First-principles data

r2SCAN+rVV10 run on PrNaTe2 [I4/mcm, no. 140] finished: heat of formation = -1.32 eV/atom
DFT (PBEsol) run on Ti4Ag2O9 [P-3c1, no. 165] finished: heat of formation = -2.45 eV/atom
HSE06+D3 run on N2H8ThW6S20Br8Cl6 [P-1, no. 2] finished: heat of formation = -0.64 eV/atom
r2SCAN meta-GGA run on Li13Zn4N7 [R3m] finished: heat of formation = -0.46 eV/atom
revTPSS run on In2ZnNi5N2 [I4/mmm, no. 139] finished: heat of formation = 0.06 eV/atom
r2SCAN meta-GGA run on Al36AuB11N48 [P1, no. 1] finished: heat of formation = -1.29 eV/atom
r2SCAN+rVV10 run on indium triphosphide [R-3m, no. 166] finished: heat of formation = -0.15 eV/atom
r2SCAN meta-GGA run on Zr2Si2SbTe [P4mm] finished: heat of formation = -0.73 eV/atom
r2SCAN+U run on PtNi15Mg8O24 [Cmm2, no. 35] finished: heat of formation = -1.76 eV/atom
r2SCANh run on GaInBr3 [Pc, no. 7] finished: heat of formation = -0.83 eV/atom
r2SCAN+U run on mercuric chromate [Pmn21, no. 31] finished: heat of formation = -1.24 eV/atom
r2SCAN meta-GGA run on ZnCd2MgO4 [Imma, no. 74] finished: heat of formation = -1.70 eV/atom
r2SCAN meta-GGA run on WCuGdKO6 [P21, no. 4] finished: heat of formation = -2.39 eV/atom
r2SCANh run on SrCa(O2)2 [C2] finished: heat of formation = -2.10 eV/atom
r2SCAN meta-GGA run on Pt3In5 [I4/mmm] finished: heat of formation = -0.57 eV/atom
r2SCAN+U run on delafossite palladium cobaltate [R-3m, no. 166] finished: heat of formation = -1.00 eV/atom
r2SCAN meta-GGA run on PtPdCo [R-3m, no. 166] finished: heat of formation = -0.06 eV/atom
r2SCAN meta-GGA run on Ca15CdIn31AlO64 [R3m] finished: heat of formation = -2.24 eV/atom
r2SCAN meta-GGA run on TiPdF6 [R-3, no. 148] finished: heat of formation = -2.83 eV/atom
r2SCAN meta-GGA run on Eu6Cl3F11 [Pm, no. 6] finished: heat of formation = -3.89 eV/atom
r2SCAN+rVV10 run on Ti2YRbO6 [P4/mmm, no. 123] finished: heat of formation = -3.35 eV/atom
r2SCAN meta-GGA run on V6CN [P42nm, no. 102] finished: heat of formation = -0.55 eV/atom
r2SCAN+U run on Pa2NiO6 [P321, no. 150] finished: heat of formation = -3.33 eV/atom
r2SCAN meta-GGA run on Pt2Zn3MgO8 [Cmm2, no. 35] finished: heat of formation = -1.42 eV/atom
r2SCAN meta-GGA run on Cu4Pt7Ti3 [Cmmm, no. 65] finished: heat of formation = -0.65 eV/atom
r2SCAN meta-GGA run on ReSi15N32 [R-3, no. 148] finished: heat of formation = -0.51 eV/atom
r2SCAN+rVV10 run on NbRaO3 [Amm2, no. 38], spin polarization neglected finished: heat of formation = -3.06 eV/atom
r2SCAN+rVV10 run on La6Cs3Sb3TeS5 [P31m, no. 157] finished: heat of formation = -1.90 eV/atom
r2SCAN meta-GGA run on Bi2Pd15Ca3 [P-6m2, no. 187] finished: heat of formation = -0.43 eV/atom
r2SCAN meta-GGA run on AlPt2O6 [P42/mnm, no. 136] finished: heat of formation = -1.36 eV/atom
r2SCAN+rVV10 run on KHC2O [P-1, no. 2] finished: heat of formation = -0.84 eV/atom
r2SCAN meta-GGA run on NiMg5Nd [Cmcm, no. 63] finished: heat of formation = -0.13 eV/atom